Calculated properties

compound, system, theory, mean Bi–N_amine distance [Å], ⟨r(Bi–OH_alcohol)⟩ [Å], mean Bi–O(hydroxo) distance [Å], mean bismuth–oxygen distance for inner-sphere water ligands [Å], number of solute–outer water hydrogen bonds with the solute as donor, nHB accepted from outer-shell waters
[Bi(C2H7NO)(OH)(H2O)3]²⁺(aq), "pentagonal pyramidal, singlet, ligand bound by 1 alcohol OH and 1 amine N, protonated at coordinated alcohol O; ligand, in any protonation state: ethanolamine", B3LYP-D4/C-PCM with 12 explicit outer waters, 2.454, 2.478, 2.135, 2.596, 8, 5